compound  case  method  remark  ΔEB(Ga 2p) with respect to the pristine-film Ga average [eV]
amorphous InGaZnO4 (cooled at 3 K/ps)  Ga atom (with a share of the trapped electrons; neighbours O at 1.85, 1.89 and 1.91 Å; nearest metal Ga at 2.57 Å; 1.72 Å from the defect) at an O vacancy (charge 0; the missing O was bonded to 1 In and 2 Ga; nearest metals Ga at 1.5 Å, Ga at 1.7 Å, In at 2.4 Å, In at 3.2 Å and Ga at 3.6 Å)  HSE06 ΔSCF on r2SCAN geometries  not checked against measurements; a learned potential made the glass  -0.21